Computed values

compound & symmetry & system & method & net magnetic moment [μB/atom] \\
\hline
MnPS3 (manganese phosphorus trisulfide) & C2/m, #12 & (001) plane strained biaxially by +3% & DFT (LDA) & 0.00 \\